{"formula": "MgLaCu2Al intermetallic", "sg": "I-4m2, tetragonal", "case": "(100)-oriented surface, d_slab = 6.2 Å", "xc": "HSE06 hybrid DFT", "work function [eV]": 3.35}
{"formula": "V2MoAu intermetallic", "case": "(100) film, thickness ≈ 9 Å, indices referred to the ordered cell", "xc": "HSE06 hybrid DFT", "remark": "doubtful: the cells may be in different spin or electronic states, so their differences needn't come from the stated change", "work function [eV]": 3.91}
{"formula": "SrIrIn2 intermetallic", "sg": "Cmcm, orthorhombic", "case": "(001)-oriented surface, d_slab = 16.1 Å", "xc": "DFT-LDA", "work function [eV]": 3.75}
{"formula": "Zr2Ni4InGa", "sg": "P-3m1", "case": "(10-10) surface, 3.6 Å film", "xc": "HSE06 hybrid DFT", "work function [eV]": 3.67}
{"formula": "Ta5Ru intermetallic", "sg": "C2/m, monoclinic", "case": "(100)-oriented surface, d_slab = 19.4 Å", "xc": "DFT-LDA", "work function [eV]": 3.54}
{"formula": "strontium silver germanide Sr2Ag2Ge", "case": "(010) film, thickness ≈ 12 Å, indices referred to the ordered cell", "xc": "mBEEF", "work function [eV]": 3.09}
{"formula": "Hf2TaC2N", "sg": "P3m1", "case": "(11-20) surface, 4.8 Å film", "xc": "GGA-PBEsol", "work function [eV]": 3.78}
{"formula": "hafnium iron germanide HfFeGe", "sg": "P4/nmm, tetragonal", "case": "(001)-oriented surface, d_slab = 12.4 Å", "xc": "N12", "work function [eV]": 3.13}
{"formula": "CoPd intermetallic", "case": "(0001) film, thickness ≈ 8 Å, indexed as {111} in the underlying cubic cell", "xc": "rMS-RPBEl", "work function [eV]": 4.75}
{"formula": "La2AgCu", "sg": "Pmc21", "case": "(110) surface, 3.7 Å film", "xc": "GGA-PBEsol", "work function [eV]": 3.50}
{"formula": "AlCu", "case": "(010) film, about 8 Å thick (on the ordered crystal's own axes), with Sn for the outermost Al", "xc": "r2SCAN meta-GGA", "work function [eV]": 4.12}
{"formula": "La2SeSTe4", "sg": "Amm2, orthorhombic", "case": "sheet, 1-layer slab", "xc": "optB88-vdW", "remark": "doubtful: the differences between the cells may be largely numerical noise or rounding", "work function [eV]": 5.19}
{"formula": "Sc2BiO2", "sg": "I4/mmm", "case": "(101) surface, 10.5 Å film", "xc": "DFT-LDA", "work function [eV]": 2.96}
{"formula": "Mg3Y2Sc intermetallic", "sg": "P4/mmm, tetragonal", "case": "(110)-oriented surface, d_slab = 7.8 Å", "xc": "DFT-LDA", "work function [eV]": 3.07}
{"formula": "In4SbSe3", "sg": "I4/mmm", "case": "(100) surface, 14.7 Å film", "xc": "r2SCAN-L", "work function [eV]": 4.15}
{"formula": "magnesium zirconium nitride MgZr2N3", "sg": "Pnma, orthorhombic", "case": "(001)-oriented surface, d_slab = 14.3 Å", "xc": "mBEEF", "work function [eV]": 2.57}
{"formula": "titanium nickel tin sulfide TiNiSnS3", "case": "As substitutional on Sn (AsSn) in a sheet, 1-in-6 replacement", "xc": "DFT-LDA", "remark": "doubtful", "work function [eV]": 4.72}
{"formula": "nickel tin arsenide Ni8SnAs2", "sg": "P-1, triclinic", "case": "(100)-oriented surface, d_slab = 4.1 Å", "xc": "DFT-LDA", "work function [eV]": 4.74}
{"formula": "nickel diselenide", "sg": "I41/amd, tetragonal", "case": "(001)-oriented surface, d_slab = 9.7 Å", "xc": "HSE06 hybrid DFT", "work function [eV]": 5.18}
{"formula": "WIr2Al intermetallic", "sg": "P4/mmm, tetragonal", "case": "(110)-oriented surface, d_slab = 8.0 Å", "xc": "SCAN+rVV10", "work function [eV]": 5.08}
{"formula": "Ti2Ge", "sg": "I4/mcm", "case": "(101) surface, 3.9 Å film", "xc": "HISS", "work function [eV]": 3.86}
{"formula": "zirconium indium nitride Zr2InN", "sg": "R-3m, rhombohedral", "case": "(11-20)-oriented surface, d_slab = 8.1 Å", "xc": "HSE06 hybrid DFT", "work function [eV]": 3.34}
{"formula": "Mg2PtSn", "sg": "P63/mmc", "case": "(11-20) surface, 11.5 Å film", "xc": "r2SCAN+SOC", "work function [eV]": 4.18}
{"formula": "Cu6Zn intermetallic", "sg": "R-3, rhombohedral", "case": "(10-11)-oriented surface, d_slab = 4.2 Å", "xc": "r2SCAN+D3(BJ)", "work function [eV]": 4.24}